- amorphous InGaZnO4 of low density (5.24 g/cm³), O atom (bonded to 2 In and 2 Zn; 3.68 Å from the defect) at an O vacancy holding one H (charge +1; as H on metal; the missing O was bonded to 1 In, 1 Ga and 1 Zn; nearest metals Ga at 1.5 Å, Zn at 2.4 Å, In at 3.3 Å, Zn at 3.4 Å and Zn at 3.4 Å): HSE06 on r2SCAN geometries (remark: such values missed their lab check; a learned potential made the glass) quadrupole coupling C_Q of ¹⁷O 2.59 MHz